DFT-r2SCAN gives Gd2ReO5 in P4/n a ΔH_f of -3.02 eV/atom.
DFT-r2SCAN gives RbNaMg3O4 in Cm a ΔH_f of -2.33 eV/atom.